Simulation summary

Crystal & Case & Functional & Remark & Segregation energy from the Cu lattice interior, most stable bulk site as reference (negative = stable segregation) [eV] \\
\hline
S diffusion along the Σ17 (410)[001] symmetric tilt grain boundary in fcc Cu & - & RPBE & the same calculation in r2SCAN missed its lab check & -0.86 \\
N diffusion along the coincidence interface of Cu(111) with N-terminated TiN(111) & matched at 4:3 surface cells, rotated by 30°, TiN strained by -2.4% and -2.4% & r2SCAN & this method missed its lab check; an idealized interface & -0.03 \\